According to rev-vdW-DF2, BuOH adsorbed on bare W(110) (coverage 0.88 per nm², intact) has a shortest O-W bond length between adsorbate and surface of 2.22 Å.